First-principles data

compound & space group & system & functional & remark & result \\
\hline
amorphous InGaZnO4 quenched at 270 K/ps & - & O atom (bonded to 2 In, 1 Ga and 1 Zn; 3.27 Å from the defect) at interstitial H (charge -1; as H on metal; nearest metals Ga at 1.6 Å, Zn at 2.3 Å, Zn at 2.5 Å, In at 3.1 Å and Ga at 3.1 Å) & r²SCAN & not checked against measurements; a learned potential made the glass; usually not the lowest form at this charge; without the cell's charged background, about 0.2 eV higher per unit of positive charge; with the core hole its sign may differ & O 1s XPS binding energy shift (initial-state approximation) referenced to the mean of all O sites in the defect-free film 0.00 eV; initial-state contribution to the O 1s binding energy shift, referenced to the same atom with no defect present -0.08 eV \\
clean (-111) facet of m-HfO2 & - & etch step PF3(g) → F (on 1 Hf) + PF2 (on 2 Hf and 1 O) (PF3 breaking its P-F bond), periodic surface cell, 1.31 nm² in area & r2SCAN+rVV10 & not checked against measurements; the path starts from an adduct; the saddle covers only a later part of the step & reaction barrier with respect to the adsorbed reactant 0.07 eV; ETS relative to the separated reactants -1.42 eV; highest overall barrier between any state and a later state on the energy profile 0.07 eV \\
β-Si3N4 & - & Fe_Si, total magnetic moment 4 μB for q = 0 and 5 μB for q = -1 & r²SCAN & the spin is unsure; may be a broken-symmetry spin state; from an extrapolated curve; such values missed their lab check & E_rel (q = 0, from the q = -1 geometry) 0.57 eV; HR factor, q = 0, starting at the q = -1 geometry 6.7 \\
wurtzite GaN & - & Ir_i, total magnetic moment 1 μB for q = 0 and 0 μB for q = -1 & DD-r2SCAN & - & ε(-1/0) − Ev 2.83 eV; Ec − ε(-1/0) 0.86 eV \\
cyclo[CH2CH2CH2CH2CH2CH2] adsorbed on Ni(111) & - & - & r2SCAN+rVV10//rev-vdW-DF2 & the same calculation in rev-vdW-DF2 missed its lab check on binding energies & harmonic Gibbs free energy of adsorption at 10 Pa and 200 °C 0.35 eV; harmonic Gibbs free energy of adsorption at 10 Pa and 300 °C 0.57 eV; harmonic Gibbs free energy of adsorption at 10 Pa and 400 °C 0.80 eV \\
Ru(C2H5)Cl(CO)3* on Al-terminated RuAl(100) & - & - & r2SCAN+rVV10//rev-vdW-DF2 & the same calculation in rev-vdW-DF2 missed its lab check; some starts fell apart, so it may be short-lived & ΔE_form, energy zero set by solid Ru and CH4, H2O, HCl and H2 gases 5.18 eV \\
gaseous AlMe(acac)⁻ & - & triplet, anion of: (acetylacetonato)(methyl)aluminium & ωB97X-D3(BJ) & a ground state's spin is unsure & net atomic charge of aluminum in the Hirshfeld scheme 0.21 e; charge on the methyl ligand from Hirshfeld population analysis -0.32 e; q_Hirshfeld(acac) -0.89 e; Hirshfeld spin on Al 0.79; Hirshfeld spin population on the methyl ligand 0.11; Hirshfeld spin population on the acetylacetonato ligand 1.09 \\
Be/Ta co-substituted rutile TiO2 (1 Be and 2 Ta per 16 f.u., each replacing one Ti) & - & most stable configuration found, cell and ions fully relaxed, Cm symmetry & r2SCAN+rVV10 & not checked against measurements; the rutile cell is partly reconstructed; the rutile cell can't hold a distortion that may lower it & largest O displacement magnitude u_max from ideal positions 0.25 Å \\
single Cu adatom on Cu(111) under 3% biaxial compressive strain & - & - & RPBE & not checked against measurements & Ea for hopping along the fast-diffusion direction 0.038 eV \\
reaction of [Ni(H2O)6]²⁺ with C6H12NO4⁻ in water to give [Ni(C6H12NO4)(H2O)2]⁺ and 4 H2O & - & ligand, in any protonation state: bicinate & PBE0-D3(BJ)/SMD//B3LYP-D4 with 12 explicit outer waters & the same calculation in ωB97M-V/SMD missed its lab check; the method's mean absolute error on like measurements is 2.2 log units & log10 of the association constant at 25 °C 12.4 \\
Ge(110) with adsorbed H covering the rest of the surface & - & band of the scissor of SiH2 bonded to C and Ge (one mode per cell) at the reacting site after the step SiH3CH3(g) → SiH2CH3* + H* (at two bonded surface atoms (bare Ge and bare Ge)), computational cell 1.4 nm² in area & rev-vdW-DF2 & the product may have lower forms & vibrational frequency in the harmonic approximation 900 cm-1 \\
gaseous MoO2 & - & - & PBE0-D3(BJ) & - & molecular dipole moment 4.49 D; HOMO level -6.67 eV; computed HOMO–LUMO gap 3.11 eV; ZPE correction to the electronic energy 13.7 kJ/mol; standard absolute molar entropy, 298 K 276 J/(mol K); calculated harmonic wavenumber of the strongest IR absorption band 961 cm-1 \\
tetragonal Pt2CdZn & P4/mmm & monocrystalline, zero surface specularity, mean over crystallographic orientations & r2SCAN + a Boltzmann size-effect model & not checked against measurements; its bulk resistivity comes from a calculation that missed its lab check & resistivity of a 5 nm wide square wire at 295 K 25.9 μΩ·cm; resistivity of a 10 nm wide square wire at 295 K 14.9 μΩ·cm; resistivity of a 20 nm wide square wire at 295 K 9.20 μΩ·cm; resistivity of a 50 nm wide square wire at 295 K 5.69 μΩ·cm \\
monoclinic YAl3N4 & Cm & As_Al, ordered alloy, 2a site coordinated by 4 N at an average distance of 1.96 Å, under the growth conditions most favorable for this defect, Δμ_As = -0.75 eV and Δμ_Al = -2.23 eV relative to the elemental phases & r2SCAN with HSE06 band edges & the host itself is unstable; the chemical potentials are unsure; not checked against measurements & E_f(q = +2, EF = E_VBM) -1.01 eV; E_f(q = +1, EF = E_VBM) 1.14 eV; E_f(q = 0, EF = E_VBM) 2.75 eV; E_f(q = -1, EF = E_VBM) 5.98 eV; E_f(q = -2, EF = E_VBM) 8.56 eV; E_f(q = -3, EF = E_VBM) 12.10 eV \\
trigonal W2C & P-31m & Si diffusion by exchange with a vacancy, occupying the W lattice site, associated with a missing W atom & r²SCAN & not checked against measurements; activation energies built on it missed their lab check & activation energy for migration in the [001] direction 2.86 eV; upper limit on the migration energy for diffusion in all three dimensions 3.02 eV; E_saddle,max (solute hops) − E_min (solute–vacancy pair) 2.71 eV \\
pristine (100) surface of TiN & - & reaction HfCpCl3 → Hf(C5H5)Cl2* + Cl* (HfCpCl3 = trichloro(cyclopentadienyl)hafnium), 1.16 nm² of surface per supercell & r2SCAN+rVV10 & - & Hf–Cl separation at the saddle point for the bond that breaks 3.48 Å; TS imaginary frequency (lower bound) 59 cm-1; zero-point vibrational energy (ZPVE) correction to the transition-state energy vs separated reactants 0.01 eV \\